Calculated properties

formula & symmetry & case & experiment & theory & result \\
\hline
ScTeSe & Cm & - & - & PBEsol & a-axis lattice constant 14.27 Å; unit cell dimension b 3.767 Å; cell length c 5.638 Å; calculated density 5.990 g/cc; average distance from each atom to its closest neighbor 2.773 Å; β (conventional cell) 113.0 degrees \\
NaAcPb2Se4 & I4/mmm & - & - & r²SCAN & a-axis lattice constant 6.198 Å; cell length c 12.42 Å; calculated density 6.822 g/cc; average distance from each atom to its closest neighbor 3.099 Å \\
SiGe9 & I-4m2 & +1.6% uniaxial strain along [110] & - & HSE06 & a-axis lattice constant 4.025 Å; cell length c 28.17 Å; calculated density 4.961 g/cc; average distance from each atom to its closest neighbor 2.453 Å; minimum first-shell coordination distance d_min of Ge 2.429 Å; largest Ge–ligand distance in the first coordination shell 2.466 Å \\
InGaTe3 & Cmc2_1 & +3% uniaxial strain along [100] & - & r2SCAN+D3(BJ) & a-axis lattice constant 4.360 Å; unit cell dimension b 21.53 Å; cell length c 6.924 Å; calculated density 5.798 g/cc; average distance from each atom to its closest neighbor 2.684 Å; minimum first-shell coordination distance d_min of Te 2.583 Å \\
Ga3NP2 & I-4m2 & -2% uniaxial strain along [001] & - & r²SCAN & a-axis lattice constant 3.674 Å; cell length c 14.95 Å; calculated density 4.690 g/cc; average distance from each atom to its closest neighbor 2.188 Å; minimum first-shell coordination distance d_min of N 2.073 Å; largest N–ligand distance in the first coordination shell 2.073 Å \\
HfCoNiSi3 & R3m & +0.5% biaxial strain in the (0001) plane & - & r²SCAN & a-axis lattice constant 3.883 Å; cell length c 20.00 Å; calculated density 7.255 g/cc; average distance from each atom to its closest neighbor 2.348 Å; minimum first-shell coordination distance d_min of Co 2.333 Å; largest Co–ligand distance in the first coordination shell 2.546 Å \\
MgNbIrNi & F-43m & - & - & r²SCAN & a-axis lattice constant 6.189 Å; calculated density 10.31 g/cc; average distance from each atom to its closest neighbor 2.680 Å \\
BaAg2SiSe4 & I222 & - & BaAg2SiSe4 (tetragonal, I-42m): density 5.631 g/cm³ (calculated from X-ray cell) & r²SCAN & a-axis lattice constant 6.996 Å; unit cell dimension b 7.308 Å; cell length c 8.285 Å; calculated density 5.465 g/cc; average distance from each atom to its closest neighbor 2.501 Å \\
PtNi5 & P-6m2 & -1.5% biaxial strain in the (0001) plane & - & PBEsol & a-axis lattice constant 2.527 Å; cell length c 12.27 Å; calculated density 11.96 g/cc; average distance from each atom to its closest neighbor 2.454 Å; minimum first-shell coordination distance d_min of Pt 2.527 Å; largest Pt–ligand distance in the first coordination shell 2.656 Å \\
BiTeF & P63mc & +1% biaxial strain in the (0001) plane & - & r²SCAN & a-axis lattice constant 4.215 Å; cell length c 10.96 Å; calculated density 7.005 g/cc; average distance from each atom to its closest neighbor 2.710 Å; minimum first-shell coordination distance d_min of Bi 2.560 Å; largest Bi–ligand distance in the first coordination shell 2.560 Å \\
copper zinc tin sulphide & I-4 & - & a = 5.434, c = 10.838 Å (single crystal, off-stoichiometric, Cu/(Zn+Sn)=0.99, Zn/Sn=0.90), density 4.56 g/cm³ (kesterite) & r²SCAN & a-axis lattice constant 5.414 Å; cell length c 10.82 Å; calculated density 4.601 g/cc; average distance from each atom to its closest neighbor 2.322 Å; minimum nearest-neighbour distance for Sn 2.439 Å \\
Ni2VPO7 & Cm & - & - & HSE06 & a-axis lattice constant 6.297 Å; unit cell dimension b 8.401 Å; cell length c 4.717 Å; calculated density 4.238 g/cc; average distance from each atom to its closest neighbor 1.675 Å; β (conventional cell) 102.2 degrees \\